| crystal | space group | system | functional | remark | result |
|---|---|---|---|---|---|
| La3NOS2 | C2/m | hole-type charge carriers | HSE06 + spin-orbit coupling | - | Seebeck coefficient α for a doping density of 1e+18/cm³ at 900 K 809 uV/K; Seebeck coefficient α for a doping density of 1e+19/cm³ at 900 K 611 uV/K; Seebeck coefficient α for a doping density of 1e+20/cm³ at 900 K 412 uV/K; Seebeck coefficient α for a doping density of 1e+21/cm³ at 900 K 212 uV/K |
| NiGaS2 | I212121 | at 600 K | DFT (r2SCAN) | - | lattice thermal conductivity κL in the a direction 1.9 W m-1 K-1; lattice thermal conductivity κl in the b direction 1.8 W m-1 K-1; lattice thermal conductivity along [001] 1.8 W m-1 K-1 |
| RhS4Sb | C2/m | 600 K | r2SCAN+rVV10 | - | median group velocity of heat-carrying phonons along the direction of lowest thermal conductivity 1.6 km/s; median heat-carrier lifetime in the least thermally conductive direction 43 ps |
| Al3N2Sc9 | P-3m1 | - | DFT (r2SCAN) | without LO-TO splitting | maximum zone-center phonon frequency (no LO-TO splitting) 491 cm-1 |
| AsAuO2 | C2 | 600 K | r2SCAN+rVV10 | - | 50% quantile of the κL-weighted phonon frequency distribution 38 cm-1; 90% quantile of the κL-weighted phonon frequency distribution 229 cm-1 |
| monazite-type yttrium phosphate | - | 300 K | DFT (r2SCAN) | - | 50% thermal conductivity accumulation frequency at 100 nm grain size 85 cm-1; 90% thermal conductivity accumulation frequency at 100 nm grain size 268 cm-1 |
| Ag2MgGeSe4 | I-4 | - | r2SCAN+rVV10 | - | constant-volume specific heat (Cv, 298 K) 0.300 kJ/(kg K) |
| La15GdO24 | C2 | - | DFT (r2SCAN) | without LO-TO splitting | maximum zone-center phonon frequency (no LO-TO splitting) 518 cm-1 |